Within r2SCAN with independent particles and HSE06's gap, at 589 nm, YSc(BO3)2 in R-3 is found to have a birefringence Δn at 589 nm for a photon energy below the direct gap of 0.057 and a n at 589 nm (for ħω < direct Eg) of 1.79.
CsRe3O6F10 in P-1 was studied in r2SCAN with independent particles and HSE06's gap, at 589 nm, where its birefringence Δn at 589 nm for a photon energy below the direct gap equals 0.196 and its n at 589 nm (for ħω < direct Eg) equals 1.74.
Within r2SCAN with independent particles and HSE06's gap, at 589 nm, BiAsO4 in P21/c is found to have a birefringence Δn at 589 nm for a photon energy below the direct gap of 0.078 and a n at 589 nm (for ħω < direct Eg) of 2.10.
α-MnMoO4 in C2/m was studied in r2SCAN+U with independent particles and r2SCAN+U's gap, at 589 nm, where its birefringence Δn at 589 nm for a photon energy below the direct gap equals 0.091 and its n at 589 nm (for ħω < direct Eg) equals 2.29.
Within r2SCAN+U with independent particles and r2SCAN+U's gap, at 589 nm, Cs2NiO2 in I4/mmm is found to have a birefringence Δn at 589 nm for a photon energy below the direct gap of 0.433 and a n at 589 nm (for ħω < direct Eg) of 1.98.
Within r2SCAN+rVV10 with independent particles and HSE06's gap, at 589 nm, ordered In1.5Ga0.5O3 in R3 is found to have a birefringence Δn at 589 nm for a photon energy below the direct gap of 0.048 and a n at 589 nm (for ħω < direct Eg) of 2.05.
orthorhombic Sc2W3O12 was studied in r2SCAN with independent particles and HSE06's gap, at 589 nm, where its birefringence Δn at 589 nm for a photon energy below the direct gap equals 0.010 and its n at 589 nm (for ħω < direct Eg) equals 1.81.
Within r2SCAN+rVV10 with independent particles and HSE06's gap, at 589 nm, CdBeTe2 in P-4m2 is found to have a birefringence Δn at 589 nm for a photon energy below the direct gap of 0.063 and a n at 589 nm (for ħω < direct Eg) of 2.91.
Ba2SeO5 in Pnma was studied in r2SCAN with independent particles and HSE06's gap, at 589 nm, where its birefringence Δn at 589 nm for a photon energy below the direct gap equals 0.068 and its n at 589 nm (for ħω < direct Eg) equals 1.90.
Within r2SCAN with independent particles and HSE06's gap, at 589 nm, monoclinic double perovskite Sr2YNbO6 is found to have a birefringence Δn at 589 nm for a photon energy below the direct gap of 0.010 and a n at 589 nm (for ħω < direct Eg) of 2.05.
TlAc3O6 in Cmc21 was studied in r2SCAN with independent particles and HSE06's gap, at 589 nm, where its birefringence Δn at 589 nm for a photon energy below the direct gap equals 0.137 and its n at 589 nm (for ħω < direct Eg) equals 2.12.